Computed values

monoclinic HfO$_{2}$, (Ba$_{\mathrm{Hf}}$–Ta$_{\mathrm{Hf}}$) defect complex, net spin 0 μB at charge -1 and 1 μB at charge -2 by HSE06 hybrid DFT (remark: the host also self-traps holes; such energies were too low in their lab check) → vertical photoluminescence energy for hole capture at charge -2 4.05 eV
zinc-blende GaAs (F-43m), C on As's site next to a vacancy of As, net spin 1 μB at charge +1 and 0 μB at charge 0 by HSE06 hybrid DFT (remark: one charge is never the lowest (negative U); such energies were too low in their lab check) → vertical emission energy for radiative electron capture at charge state +1 0.58 eV, vertical excitation energy from the VBM to the defect level, initial charge state +1 0.77 eV